{"formula": "KHg2", "sg": "Imma, #74", "observed": "formation enthalpy -20 kcal/mol (298 K)", "xc": "r²SCAN+D3(BJ)", "remark": "doubtful: it includes the strain energy of another functional's geometry", "heat of formation [eV per atom]": -0.30}
{"formula": "ordered MoS0.5Se1.5", "sg": "P2/m, #10", "case": "2D slab, number of layers: 2", "xc": "LAK", "calculated energy gap [eV]": 1.37}